First-principles data

formula & space group & case & method & remark & equilibrium activation energy Q for diffusion via N vacancies in the Ta-rich limit, measured from its lowest-energy site [eV] & equilibrium activation energy Q for diffusion via N vacancies in the N-rich limit, measured from its lowest-energy site [eV] \\
\hline
tantalum nitride & P-6m2 & Au solute, chemical potentials bounded by the elemental phases or spontaneous vacancy formation, competing compounds not considered & PBEsol on r²SCAN geometries & the same calculation in r2SCAN missed its lab check; may not be converged with the cell's size; this route is in doubt & 8.94 & 16.95 \\